formula  symmetry  case  method  volume per atom [Å³/atom]
lanthanum scandium yttrium oxide (LaScY2O6)  R3  -  SevenNet-0+D3(BJ) (machine-learned potential)  14.6
Ti2CoCu  P4/mmm  -2% biaxial strain in the (100) plane  SevenNet-0 (machine-learned potential)  13.7
gallium oxide (Ga3O4)  Fd-3m  -  DFT-PBE  11.4
TaNbN2  Imm2  -  DFT-PBEsol  10.7